Calculated properties

Calculations on NF3 adsorbed on amorphous SiO2 with 4.1 OH per nm² (coverage 0.69 per nm², intact) with r2SCAN+rVV10 (remark: this method missed its lab check; one small patch, and a learned potential made the glass; the surface is metastable, as it has a lower form; at best metastable, as a reacted form is lower in r2SCAN+rVV10) yield an adsorption energy (negative if bound) of -0.38 eV.
With r2SCAN-D4/SMD//B3LYP-D4, we obtain for the wet-etch step in which HBr in water breaks the Ga-Sb bond of the GaSb cluster model GaCl2(H2O)-SbH2 (pathway with the new ligand coordinating to the metal first, 3 additional explicit waters, preformed etchant complex at 1 mol/L) (remark: this method missed its lab check; the metal has fewer neighbors than in many solids, so may react far more easily than its film; the metal may hold too few waters; ωB97M-V's barriers on metals are below measured ones) a Gibbs energy of activation at 25 °C taken as the largest increase from the reactants or any preceding minimum of 67.9 kJ mol⁻¹ and a log10 of the pseudo-first-order Eyring rate constant per bond in s⁻¹ at 25 °C and 1 mol/L preassociated etchant of 0.9.
With harmonic transition-state theory on r2SCAN+rVV10//rev-vdW-DF2, we obtain for the reaction Mo(CH2CHCH2)Cp(CO)2* → Mo(CH2CHCH2)(CO)2* + (Cp)* on Mo(110) precovered with 11.4 H per nm² (1.75 nm² surface supercell) (remark: the same calculation in rev-vdW-DF2 missed its lab check on clean surfaces' barriers; an adsorbed state may be short-lived; a lower path may have been missed; only an estimate, as no saddle converged; may be too fast, as any rise to the separated fragments isn't counted; DFT didn't follow the whole path) a log10 of the forward rate constant in s⁻¹ at 200 °C of -24.9, a log10 of the forward rate constant in s⁻¹ at 300 °C of -18.1 and a log10 of the forward rate constant in s⁻¹ at 400 °C of -13.3.
With HSE06, we obtain for F on O's site in amorphous In-Ga oxide (In:Ga = 1:2) (at an O site originally bonded to Ga at 1.93 Å, Ga at 1.95 Å, Ga at 1.97 Å, In at 2.15 Å, Fermi level at the conduction band minimum, against ½F2 and ½O2) (remark: a learned potential made the glass; not checked against measurements; one site in one model; may include the glass's own relaxation) a defect formation energy, q = +1 of -0.78 eV.
Calculations on the reaction C2H2* → CHC* + H* on Co/Si-terminated CoSi(100) with r2SCAN+rVV10//rev-vdW-DF2 (remark: the same calculation in rev-vdW-DF2 missed its lab check; the slab's lower magnetic state isn't used) yield an Ea from the adsorbed reactant of 0.74 eV and a transition-state level on the energy profile, with the gas-phase reactant as zero of -1.52 eV.
Calculations on gaseous Mo(PMe3)2⁻ (sextet, anion of: bis(trimethylphosphine)molybdenum) with PBE0-D3(BJ)//ωB97X-D3(BJ) (remark: the doublet is spin-contaminated, so the true gap may differ much; a ground state's spin is unsure; more diffuse functions might bind the anion more; the ion is at best metastable) yield a ΔE_elec (doublet − sextet) of 0.43 eV.
With r2SCAN+rVV10, we obtain for the reaction SiH3CH3(g) + H* → SiH2CH3* + H2(g) (exchange with a surface group; the two bonds swap partners) at a surface Ge atom next to Ge on H:Si(001)-2×1 (2.36 nm² surface cell) a saddle-point distance R(Si···Ge) of the bond formed in the reaction of 3.72 Å, a H-H distance at the transition state (a bond that the reaction forms) of 0.80 Å, a TS bond length of the scissile Si-H bond of 2.07 Å, a TS bond length of the scissile Ge-H bond of 2.40 Å and a lower limit on νi of the TS imaginary mode of 306 cm⁻¹.
Calculations on the Se adatom defect in free-standing monolayer MoSe2 (2H phase) with rev-vdW-DF2 (remark: such values missed their lab check) yield a (0/-1) acceptor level above the valence band of 1.74 eV, a (0/-1) acceptor level below the conduction band of -0.25 eV and a Fermi-level position of the 0/-1 charge-state transition, with the vacuum level as zero of -3.79 eV.
With PBEsol ΔSCF on r2SCAN+rVV10 geometries, we obtain for an S atom (bonded to 3 Ir of the surface) of reacted H2S (split into S (on Ir) and 2 × H (on Ir)) on bare Ir(111) (coverage 0.98 per nm²) (remark: not checked against measurements; other products may be lower) a shift in S 2p3/2 core ionisation energy (binding energy plus adsorbate-free surface work function) relative to sulfur attached to 2 H in H2S gas of -2.29 eV.
With RPBE-D3//r2SCAN+rVV10, we obtain for SiMeCl3 adsorbed on fluorinated α-Al2O3(0001), with 15.3 bridging F per nm² (molecular adsorption, coverage 0.73 nm⁻²) (remark: not checked against measurements) an adsorption energy (negative if bound) of -0.34 eV.
With RPBE//r2SCAN+rVV10, we obtain for the removal of one surface atom as GaF3(g) on rearranged, initially bare β-Ga2O3(010) with 10.2 O/nm² each replaced by 2 F (surface unit cell of 1.37 nm²) (remark: not checked against measurements; a rebuilt layer, which a real surface needn't reach; an upper bound) an E_removal (easiest site found, any ligands from the surface) of 1.13 eV.
Calculations on a C atom (bonded to H and 2 C) of intact adsorbed acetylacetone (enol) on HfO2 (amorphous, 6.7 surface OH per nm²) (surface coverage 0.84 nm⁻²) with r2SCAN ΔSCF on r2SCAN+rVV10 geometries (remark: not checked against measurements; one small patch, and a learned potential made the glass) yield a C 1s XPS chemical shift vs. C bonded to H and 2 C in the free acetylacetone (Hacac) molecule of -0.47 eV, an initial-state part of the C 1s shift (relative to C bonded to H and 2 C in gaseous Hacac) of 0.65 eV and a final-state (screening) part of the C 1s shift (relative to C bonded to H and 2 C in gaseous Hacac) of -1.12 eV.
With a collision-limit estimate on PBE0-D3(BJ), we obtain for the gas-phase reaction PCl2(NHMe) → PCl2 + NHMe (remark: not checked against measurements) a log₁₀ of the upper-bound high-pressure-limit rate coefficient in s⁻¹ at 200 °C of -15.4, a log₁₀ of the upper-bound high-pressure-limit rate coefficient in s⁻¹ at 300 °C of -9.4 and a log₁₀ of the upper-bound high-pressure-limit rate coefficient in s⁻¹ at 400 °C of -5.2.
Calculations on the reaction Ni(CH2CHCH2)* → Ni(CH2CCH2)* + H* on Si-terminated NiSi2(111) with rev-vdW-DF2 (remark: the barrier may be too low, as DFT didn't follow the whole path) yield a TS C···H distance (bond cleavage) of 2.04 Å, a magnitude of the TS imaginary frequency with the slab atoms held fixed of 469 cm⁻¹, a net Bader charge of the adsorbate at the transition state of -0.91 e and a ΔE_ZPE‡ for the forward reaction of -0.20 eV.
Calculations on the silylation channel of the gas-phase YCl3 + Si2H6 reaction leading to Y(SiH3)Cl2 + SiH3Cl with PBE0-D3(BJ)//ωB97X-D3(BJ) (remark: not checked against measurements) yield an enthalpy of reaction at 298 K of 140.9 kJ mol⁻¹.
With LAK on r2SCAN geometries, we obtain for an O atom (bonded to 2 In and 2 Zn at 2.00 to 2.26 Å) in amorphous InGaZnO4 with a low mass density of 5.24 g cm⁻³ (defect-free quenched configuration #2) (remark: such values missed their lab check; a learned potential made the glass) a ¹⁷O quadrupole coupling constant (C_Q) of -3.18 MHz.